We ran DFT-HSE06 on HfNb2Mo5 (I4/mmm, No. 139) and found that its calculated band-gap energy is 0.00 eV. When ordered In0.2Ga0.8P0.2As0.8 (R3m, No. 160) (external pressure of 2 GPa) is calculated with DFT-r2SCAN, the calculated band-gap energy is 0.69 eV. When Ca2AgO6I (R3, No. 146) (+4.5% strain applied along the [1-100] axis) is calculated with DD-r2SCANH, the calculated band-gap energy is 3.88 eV. We ran rVV10 on Na2CaSnSTe3 (Cm, No. 8) ((100)-plane biaxial strain: +3%, cell clamped out of plane) and found that its calculated band-gap energy is 0.72 eV.